Formula & Symmetry & System & Functional & Remark & Result \\
\hline
amorphous Al$_2$O$_3$ surface bearing 7.2 OH groups per nm² & - & reaction [C6H6N]* + MoOF4 → F* + [C6H6N]MoOF3 at a full inhibitor layer of aniline (bound by aniline + OH* → C6H6N* + H2O; 4.5 per nm²), 1.11 nm² cell, gas at 10 Pa & transition-state theory on optB88-vdW//r²SCAN+rVV10 & not checked against measurements; from a constrained structure, not a true saddle; in the adsorbed product the ligand only bridges to the surface; one patch of a glass that a learned potential made; the slab has a lower form; the top may be a constrained point on the way into the layer; with estimated vibrations & log10 of the site-normalised net rate (s⁻¹) at 250 °C, parallel reactions not considered -4.5; log10 of the site-normalised net rate (s⁻¹) at 400 °C, parallel reactions not considered -3.5; log10 of the site-normalised net rate (s⁻¹) at 550 °C, parallel reactions not considered -2.8 \\
interstitial O in amorphous In-Ga-Zn oxide (In:Ga:Zn = 2:1:1) & - & charge 0, as a peroxide ion, with O bonded to In at 2.25 Å, In at 2.30 Å, In at 2.63 Å, and O bonded to In at 2.18 Å, In at 2.29 Å, In at 2.30 Å & DFT-r2SCAN & a learned potential made the glass & d_O–O 1.489 Å; highest harmonic wavenumber of the defect with the host atoms frozen 866 1/cm; mean Bader charge on those oxygen atoms -0.72 e \\
the reaction CHCHCHC* → CHCHC* + CH* on Al-terminated θ-CuAl2(001) & - & - & rev-vdW-DF2 & - & transition-state C–C bond length for the bond being broken 2.20 Å; magnitude of the imaginary vibrational wavenumber at the saddle point, slab kept rigid 467 1/cm; net charge on the adsorbate at the saddle point (Bader partitioning) -3.78 e; ZPE correction to the forward barrier -0.09 eV \\
hcp elemental ruthenium & P6$_3$/mmc & substitutional Ir impurity (Ir$_\text{Ru}$) & RPBE & the same calculation in PBEsol missed its lab check & Ω$_{rel}$ 0.6 Å3; slope of the defect formation energy versus biaxial strain in the (001) plane (tensile positive) -14 meV/%; formation energy change per unit tensile strain under [100] uniaxial stress -5 meV/% \\
aqueous [VCl5(H2O)] & - & octahedral, singlet & ωB97M-V/SMD//B3LYP-D4 with no outer waters & - & WBI_min(V–Cl) 0.91; greatest Wiberg index W(V–Cl) 1.16; WBI(V–OH₂) 0.24 \\
native copper oxide modeled as Cu$_2$O(100) with 5.6 bridging OH nm⁻² & - & reaction Ru(tmm)(CO)3 → Ru(tmm)(CO)2* + CO (Ru(tmm)(CO)3 = tricarbonyl(trimethylenemethane)ruthenium) at a full inhibitor layer of 3-hexyne (bound by hexyne + H* → C6H11*; 2.8 per nm²), less one molecule per cell,, 1.43 nm² cell, gas at 10 Pa & transition-state theory on optB88-vdW//r²SCAN+rVV10 & not checked against measurements; with estimated vibrations & Arrhenius activation energy for reaction from the adsorbed state (250 °C) 1.96 eV; log10 of the first-order rate constant for reaction of the adsorbed species, in s⁻¹, at 250 °C -7.1; base-10 logarithm of the reverse rate coefficient in s⁻¹ at 250 °C 8.1; E$_a$,des of the gaseous product at 250 °C (Arrhenius) 0.45 eV; base-10 logarithm of the product desorption rate constant in s⁻¹ at 250 °C 11.4; log10 γ (γ = reaction probability per collision) at 250 °C -16.0 \\
α-cristobalite SiO$_2$(101) surface with 4.9 single silanol groups per nm² & - & loss peak (mostly the O-H stretch of weakly hydrogen-bonded OH bonded to Si; the lower in wavenumber of 2 such) in the infrared difference spectrum (after less before, reacting groups only, field normal to the surface, 20 cm-1 line width) of the step O-HfCl3* + NH3 → O-HfCl2(NH2)* + HCl (earlier: HfCl4 binds at O-H and loses Cl as HCl), 1.6 nm² cell & r²SCAN+rVV10 & not checked against measurements; the product may have lower forms & magnitude of the negative IR difference peak per cell, as the intensity of one line of equal height 110 km/mol \\
W native oxide, modeled as a-WO$_3$ with 4.1 OH/nm² & - & bis(acetylacetonato)dioxomolybdenum adsorbed, 1.46 nm² cell, gas at 10 Pa & transition-state theory on r²SCAN+rVV10 & not checked against measurements; one patch of a glass that a learned potential made & log10 of the equilibrium site occupancy (fraction of sites) by the intact molecule at 250 °C, neglecting reactions -1.8 \\